Calculated properties

r²SCAN run on Sc2PdIn (space group P4/mmm) finished: reflectance (450 nm) = 36 %, reflectance (550 nm) = 41 %, reflectance (633 nm) = 44 %, reflectance (650 nm) = 45 %